First-principles data

With transition-state theory on ωB97M-V//r2SCAN+rVV10, we obtain for the reaction GeCl4(g) + H* → GeCl3* + HCl(g) (exchange with a surface group; the two bonds swap partners) at a surface Si atom on H-covered Si(001)-2×1 (2.36 nm² cell) (remark: not checked against measurements) a log k (base 10, s⁻¹) referenced to the adsorbed state, T = 800 °C of 5.1 and a log k (base 10, s⁻¹) referenced to the adsorbed state, T = 1000 °C of 6.4.
Calculations on the reaction O-H* + O-Si(SiCl3)Cl2* → (O)2Si(SiCl3)Cl* + HCl (later ligand exchange; following O-H* + Si2Cl6 → O-Si(SiCl3)Cl2* + HCl; the grafted Si is bonded to one O of the surface; SiCl3 = trichlorosilyl) on a-SiO2 with 4.1 OH/nm² (1.45 nm² simulation cell) with transition-state theory on HSE06-D3(BJ)//r2SCAN+rVV10 (remark: r2SCAN+rVV10 missed its lab check on barriers; may be largely strain; one patch of a glass that a learned potential made) yield a lg(k/s⁻¹) at 100 °C of -12.1, a lg(k/s⁻¹) at 200 °C of -7.1, a lg(k/s⁻¹) at 300 °C of -3.8 and a lg(k/s⁻¹) at 400 °C of -1.5.
With transition-state theory on rev-vdW-DF2//r2SCAN+rVV10, we obtain for the reaction Si-H* + ZnEt2 → Si-ZnEt* + C2H6 (ligand exchange on a hydrogen-ended surface) on Si0.5Ge0.5(100)(2×1)-H with all dimer atoms singly H-terminated (1.22 nm² simulation cell) (remark: not checked against measurements; one random arrangement of the alloy) a log k (base 10, s⁻¹) referenced to the adsorbed state, T = 100 °C of -4.3, a log k (base 10, s⁻¹) referenced to the adsorbed state, T = 200 °C of -0.7, a log k (base 10, s⁻¹) referenced to the adsorbed state, T = 300 °C of 1.7 and a log k (base 10, s⁻¹) referenced to the adsorbed state, T = 400 °C of 3.4.